Calculated properties

| formula | symmetry | case | functional | remark | result |
|---|---|---|---|---|---|
| PtPdSe<sub>2</sub>S<sub>2</sub> | - | ultrathin sheet, +1% uniaxial strain along a shortest lattice vector | PW91 | doubtful | ionization potential 5.79 eV |
| NaCuF2 | P4/mmm | - | PBE+D3(BJ) | - | mean carrier speed at the Fermi energy 1.835 10⁵ m/s |